First-principles data

Q: What does LC-ωPBE-D3(BJ)/SMD//B3LYP-D4 give for HO₂⁻-mediated Si–H bond oxidation of the Si model cluster Si(SiH₃)₃–H in water (1 further explicit water, etchant at 1 mol/L, multistep oxidation) (remark: this method missed its lab check; with so few waters the separated reactants lie too high, so the etchant seems too reactive)?
A: The free energy of the pre-reaction complex with respect to the isolated reactants at 25 °C is 35.0 kJ/mol, the Gibbs free energy change for forming the intermediate adduct from the separated reactants at 25 °C is 22.9 kJ/mol, the Gibbs energy at 25 °C of the 2nd TS (forming bond H–O, breaking bonds Si–H and O–O) minus that of the separated reactants is 112.8 kJ/mol and the free energy of the product complex with respect to the isolated reactants at 25 °C is -405.4 kJ/mol.